Simulation summary

Compound; Space group; Case; Functional; Remark; Result; experiment
Au₂ZnGa₂ (101̄0) surface; P6₃/mmc, No. 194; -; RPBE; relaxed again to a volume 9% larger than its try's; Ead of H using RPBE 0.29 eV; -
ErNiGeSi₂; Cmmm, No. 65; -; r²SCAN; -; "density 7.18 g/cm^3; formation energy ΔEcp relative to the most competing phases 19 meV atom⁻¹; electronic density of states at the Fermi level N(EF) 0.23 per eV per atom"; -
V₅C₂ (110) surface; C2/c, No. 15; -; r²SCAN; -; surface energy 3.19 J m⁻²; -
B2 cobalt aluminide; -; -; r²SCAN; -; "density 6.29 g/cm^3; formation energy ΔEcp relative to the most competing phases -99 meV atom⁻¹; electronic density of states at the Fermi level N(EF) 0.18 per eV per atom"; density 6.07 g/cm³ (pycnometric)
BaIr₃Ga₂ (202̄1) surface; P6/mmm, No. 191; -; r²SCAN; -; work function φ 3.62 eV; -
Ti₃Sn₂O₁₀; Cmm2, No. 35; -; HSE; -; E_f -2.55 eV atom⁻¹; -
Mg₄TeS₃; Pm3̄m, No. 221; -; r²SCAN; -; average volume per atom 20.0 A^3/atom; -
Hf5Ge4; Pnma; interstitial Si; r²SCAN; -; "binding energy Eb of one inserted Si atom -2.19 eV; excess volume of the cell with one added Si atom over the pristine cell 18.0 Å^3; difference in total cell magnetic moment (with minus without one interstitial Si atom) 0.00 μB"; -
In₃Te₄; R3̄m, No. 166; -; optB86b-vdW; -; average volume per atom 30.9 A^3/atom; -
sodium yttrium pyrophosphate; P2₁, No. 4; -; r²SCAN; -; "density 3.10 g/cm^3; formation energy ΔEcp relative to the most competing phases 21 meV atom⁻¹; cohesive energy 5.77 eV atom⁻¹"; -
Ba₃Lu₂O₆; I4/mmm, No. 139; -; r²SCAN; -; E_f -3.27 eV atom⁻¹; -
Cs2Ag2ZrTe4; C222; neutral Te vacancy; r2SCAN+rVV10; -; net magnetic moment of the vacancy supercell relative to the pristine supercell 0.00 μB; -
ErInO₃; P6₃cm, No. 185; -; r2SCAN+rVV10, averaged at 300 K; -; average hole effective mass 2.41 m_e; -
MgAl₂B₂₈; P1, No. 1; -; HSE; -; total magnetic moment per atom 0.00 Bohr magnetons per atom; -
CuAu₂; I4/mmm, No. 139; -; r²SCAN; -; "modulus of rigidity (G) 27 GPa; Young's modulus 77 GPa"; -
Zr5S2; C2/c; -; r²SCAN; -; total magnetic moment per atom 0.00 Bohr magnetons per atom; -